Computed values

compound; case; theory; remark; result
gaseous ZrMeCl2⁺; singlet, cation of: dichloro(methyl)zirconium; ωB97X-D3(BJ); -; "zero-point vibrational energy 1.001 eV; harmonic frequency of the softest vibrational mode 101 cm-1; harmonic wavenumber of the highest-frequency mode 3129 cm-1"
gaseous MnI(CO)3⁺; sextet, cation of: tricarbonyliodomanganese; ωB97X-D3(BJ); -; "zero-point vibrational energy 0.593 eV; harmonic frequency of the softest vibrational mode 28 cm-1; harmonic wavenumber of the highest-frequency mode 2340 cm-1"
gaseous CF2ClBr⁺; doublet, cation of: bromochlorodifluoromethane; ωB97X-D3(BJ); -; "zero-point vibrational energy 0.343 eV; harmonic frequency of the softest vibrational mode 196 cm-1; harmonic wavenumber of the highest-frequency mode 1361 cm-1"
gaseous Fe(CO)2(NO); name: dicarbonyl(nitrosyl)iron; ωB97X-D3(BJ); -; "zero-point vibrational energy 0.614 eV; harmonic frequency of the softest vibrational mode 57 cm-1; harmonic wavenumber of the highest-frequency mode 2188 cm-1"
gaseous SiF(NH3)⁺; singlet, cation of: amminefluorosilicon; ωB97X-D3(BJ); -; "zero-point vibrational energy 1.131 eV; harmonic frequency of the softest vibrational mode 43 cm-1; harmonic wavenumber of the highest-frequency mode 3529 cm-1"
gaseous MoI⁻; septet, anion of: molybdenum monoiodide; ωB97X-D3(BJ); -; "zero-point vibrational energy 0.010 eV; vibrational frequency (harmonic) 157 cm-1"
gaseous Hf(OEt)4⁺; doublet, cation of: tetraethoxohafnium; ωB97X-D3(BJ); -; zero-point vibrational energy 7.596 eV
gaseous AlCl2(SH)⁻; doublet, anion of: dichloro(sulfanyl)aluminium; ωB97X-D3(BJ); -; "zero-point vibrational energy 0.324 eV; harmonic frequency of the softest vibrational mode 92 cm-1; harmonic wavenumber of the highest-frequency mode 2748 cm-1"
gaseous Ru(Me-amd)(CO)2⁻; singlet, anion of: dicarbonyl(N,N'-dimethylacetamidinato)ruthenium; ωB97X-D3(BJ); -; zero-point vibrational energy 4.029 eV
gaseous TiMeF2⁻; triplet, anion of: difluoro(methyl)titanium; ωB97X-D3(BJ); a ground state's spin is unsure; "zero-point vibrational energy 0.987 eV; harmonic frequency of the softest vibrational mode 55 cm-1; harmonic wavenumber of the highest-frequency mode 3040 cm-1"
gaseous SnMe2I⁻; singlet, anion of: iododimethyltin; ωB97X-D3(BJ); -; zero-point vibrational energy 1.931 eV
gaseous LiF⁺; doublet, cation of: lithium fluoride; ωB97X-D3(BJ); -; "zero-point vibrational energy 0.017 eV; vibrational frequency (harmonic) 279 cm-1"
gaseous Ga(vinyl)3⁻; doublet, anion of: trivinylgallium; ωB97X-D3(BJ); -; zero-point vibrational energy 3.356 eV
gaseous ZnCl(StBu)⁺; doublet, cation of: (tert-butanethiolato)chlorozinc; ωB97X-D3(BJ); -; zero-point vibrational energy 3.391 eV
gaseous Ir(CO)4⁺; singlet, cation of: tetracarbonyliridium; ωB97X-D3(BJ); -; zero-point vibrational energy 0.924 eV
gaseous VO(OH)2⁻; triplet, anion of: dihydroxooxovanadium; ωB97X-D3(BJ); -; "zero-point vibrational energy 0.735 eV; harmonic frequency of the softest vibrational mode 92 cm-1; harmonic wavenumber of the highest-frequency mode 3933 cm-1"